Formula & Case & Theory & Remark & Result \\
\hline
gaseous GeBr4 & name: germanium tetrabromide & CCSD(T)//ωB97X-D3(BJ) & - & ionization energy without geometry relaxation 10.87 eV \\
gaseous ClO2F & name: fluorodioxochlorine & PBE0-D3(BJ)//ωB97X-D3(BJ) & not checked against measurements & ionization energy without geometry relaxation 12.84 eV; adiabatic ionization energy (AIE) with the cation as a loose complex of fragments 12.59 eV; EA (vertical) 0.28 eV; EA_ad (anion greatly elongated) 2.34 eV; vertical electron detachment energy of the strongly stretched anion 3.81 eV \\
gaseous Zr(MeCp)2(OMe) & name: methoxobis(methylcyclopentadienyl)zirconium & PBE0-D3(BJ)//ωB97X-D3(BJ) & not checked against measurements & ionization energy without geometry relaxation 5.47 eV; AIE 5.41 eV \\
gaseous SnCl2(OiPr) & name: dichloro(isopropoxo)tin & r2SCAN-D4//ωB97X-D3(BJ) & not checked against measurements & ionization energy without geometry relaxation 8.83 eV; EA (vertical) 2.77 eV; adiabatic electron affinity (EA_a) 3.67 eV; VDE of the anion 4.17 eV \\